{"formula": "hexagonal Na3As (0001) with a cubic RuAl (111) overlayer", "xc": "r²SCAN+rVV10", "shortest interfacial contact distance [Å]": 2.37, "dipole potential step across the interface [eV]": 3.00}
{"formula": "Pm-3m PrHg(100) on Cc Cu2SiS3(010)", "xc": "r²SCAN+rVV10", "shortest interfacial contact distance [Å]": 2.78, "dipole potential step across the interface [eV]": -1.15}
{"formula": "monoclinic HfO2 (111) with an orthorhombic CuTe (001) overlayer", "xc": "r²SCAN+rVV10", "shortest interfacial contact distance [Å]": 3.21, "dipole potential step across the interface [eV]": -0.546}
{"formula": "Fm-3m CoSi2(110) on Fd-3m La2Zr2O7(110)", "xc": "r²SCAN+rVV10", "shortest interfacial contact distance [Å]": 1.69, "dipole potential step across the interface [eV]": 1.87}